Calculations on AsGaS₄ [I-4] (at 4.5 GPa) with DFT-r2SCAN yield a static dielectric constant of 10.